First-principles data

[DFT-HSE06] antimonselite (antimony triselenide), Zr substitutional on Sb (Zr_Sb), substitutional on Wyckoff letter c (multiplicity 4), selenium coordination number 5, mean neighbour distance 2.84 Å: shortest Zr–Se bond length, q = +1 = 2.72 angstrom, Zr dopant offset from the lattice site at q = +1 = 0.46 angstrom, shortest Zr–Se bond length, q = -1 = 2.73 angstrom, Zr dopant offset from the lattice site at q = -1 = 0.45 angstrom